r2SCAN gives tetragonal RbCaFe$_{4}$P$_{4}$ [P4/mmm] a volume per atom of 17.7 Å3/atom.
r2SCAN predicts that rhombohedral Li$_{7}$Rh$_{6}$In$_{3}$ [R$\bar{3}$m] has a volume per atom of 14.3 Å3/atom.